According to r²SCAN+U, AgNiAlF6 (P-31c) has an other spins edge below the valence band top of 0.03 eV and an other spins edge above the conduction band bottom of 0.07 eV.
At the r²SCAN+U level, KScPuCl6 (P-31c) shows an other spins edge below the valence band top of 4.52 eV and an other spins edge above the conduction band bottom of 0.22 eV.
According to r²SCAN+U, trigonal KNpSnCl6 (P-31c, No. 163) has an other spins edge below the valence band top of 0.97 eV and an other spins edge above the conduction band bottom of 0.59 eV.
At the r²SCAN+U level, rhombohedral Pb8MnSi6O21 (R-3c, No. 167) shows an other spins edge below the valence band top of 0.63 eV and an other spins edge above the conduction band bottom of 0.01 eV.
At the r²SCAN+U level, monoclinic NaRuMo2O8 (C2/m, No. 12) shows an other spins edge below the valence band top of 0.36 eV and an other spins edge above the conduction band bottom of 0.82 eV.
According to r2SCAN meta-GGA, CaEuNCl (R3m) has an other spins edge below the valence band top of 2.31 eV and an other spins edge above the conduction band bottom of 0.26 eV.
According to r²SCAN+U, tetragonal Rb4AgPu3O12 (I4/m, No. 87) has an other spins edge below the valence band top of 0.09 eV and an other spins edge above the conduction band bottom of 0.23 eV.
At the r²SCAN+U level, triclinic Fe6O5F7 (P1, No. 1) shows an other spins edge below the valence band top of 1.10 eV and an other spins edge above the conduction band bottom of 0.01 eV.
At the r2SCAN meta-GGA level, monoclinic EuTiO3Cl (C2/m, No. 12) shows an other spins edge below the valence band top of 0.50 eV and an other spins edge above the conduction band bottom of 2.90 eV.
According to r²SCAN+U, orthorhombic CaMnO(BO3) (Pnma, No. 62) has an other spins edge below the valence band top of 1.54 eV and an other spins edge above the conduction band bottom of 1.05 eV.
At the r²SCAN+U+rVV10 level, monoclinic Mn3Sn5Br16 (Cm, No. 8) shows an other spins edge below the valence band top of 0.00 eV and an other spins edge above the conduction band bottom of 0.04 eV.
At the r²SCAN+rVV10 level, C4H8CuN2O4 (P21/c) shows an other spins edge below the valence band top of 0.08 eV and an other spins edge above the conduction band bottom of 0.04 eV.
At the r²SCAN+U level, rhombohedral KLi2CeI6 (R3, No. 146) shows an other spins edge below the valence band top of 0.45 eV and an other spins edge above the conduction band bottom of 0.88 eV.
According to r²SCAN+U, monoclinic Ca3YMn3O3(BO3)4 (Pm, No. 6) has an other spins edge below the valence band top of 1.45 eV and an other spins edge above the conduction band bottom of 1.33 eV.
According to r²SCAN+U, monoclinic SrMn3(P2O7)2 (P21/c, No. 14) has an other spins edge below the valence band top of 0.20 eV and an other spins edge above the conduction band bottom of 0.20 eV.
At the r²SCAN+U level, monoclinic Pu2(SO4)3 (C2/c, No. 15) shows an other spins edge below the valence band top of 2.24 eV and an other spins edge above the conduction band bottom of 1.69 eV.
According to r²SCAN+U, monoclinic Sr2Mn(CO3)F5 (P21/c, No. 14) has an other spins edge below the valence band top of 0.83 eV and an other spins edge above the conduction band bottom of 2.13 eV.
According to r²SCAN+U, NaU(SO4)2·H2O (P3221) has an other spins edge below the valence band top of 3.80 eV and an other spins edge above the conduction band bottom of 0.10 eV.
At the r2SCAN meta-GGA level, cubic Ra2EuSbO6 (Fm-3m, No. 225) shows an other spins edge below the valence band top of 0.50 eV and an other spins edge above the conduction band bottom of 3.67 eV.
At the r²SCAN+U level, tetragonal Mg30ZnFeO32 (P4/mmm, No. 123) shows an other spins edge below the valence band top of 0.79 eV and an other spins edge above the conduction band bottom of 0.05 eV.
At the r2SCAN meta-GGA level, monoclinic Rb3OsO4(OH)2 (P21/m, No. 11) shows an other spins edge below the valence band top of 1.38 eV and an other spins edge above the conduction band bottom of 0.18 eV.
According to r²SCAN+U, orthorhombic Ba2La4CuPtO10 (Cmmm, No. 65) has an other spins edge below the valence band top of 0.01 eV and an other spins edge above the conduction band bottom of 1.02 eV.
At the r²SCAN+rVV10 level, monoclinic Gd(SH)2Cl (P21/m, No. 11) shows an other spins edge below the valence band top of 0.01 eV and an other spins edge above the conduction band bottom of 0.09 eV.
At the r2SCAN meta-GGA level, Eu2Si2O7 (Pnma) shows an other spins edge below the valence band top of 0.60 eV and an other spins edge above the conduction band bottom of 3.85 eV.
At the r²SCAN+U level, CrH2P3O10 (P21/c) shows an other spins edge below the valence band top of 1.06 eV and an other spins edge above the conduction band bottom of 0.86 eV.
According to r²SCAN+U, Rb2LiPuBr5 (Cmc21) has an other spins edge below the valence band top of 3.89 eV and an other spins edge above the conduction band bottom of 0.48 eV.
According to r²SCAN+U, Ni5GeO4(BO3)2 (Pmc21) has an other spins edge below the valence band top of 0.70 eV and an other spins edge above the conduction band bottom of 0.04 eV.
According to r²SCAN+U, monoclinic Ca2Mn2Si4O11(OH)4·2H2O (C2, No. 5) has an other spins edge below the valence band top of 1.42 eV and an other spins edge above the conduction band bottom of 1.51 eV.
At the r²SCAN+U level, tetragonal ZnNi2O4 (I41/a, No. 88) shows an other spins edge below the valence band top of 1.07 eV and an other spins edge above the conduction band bottom of 1.53 eV.
At the r²SCAN+U level, Cs2CaPuCl6 (Fm-3m) shows an other spins edge below the valence band top of 4.97 eV and an other spins edge above the conduction band bottom of 0.13 eV.
According to r²SCAN+U, TmNiO3 (P21/c) has an other spins edge below the valence band top of 0.76 eV and an other spins edge above the conduction band bottom of 1.28 eV.
At the r²SCAN+rVV10 level, rhombohedral RbCeS2 (R-3m, No. 166) shows an other spins edge below the valence band top of 2.07 eV and an other spins edge above the conduction band bottom of 0.16 eV.